{"compound": "nickel diffusion along the Σ5 (210)[001] symmetric tilt grain boundary in fcc copper", "method": "PBEsol", "remark": "the same calculation in r2SCAN missed its lab check", "segregation energy from its most stable site in bulk Cu (negative if bound) [eV]": 0.01}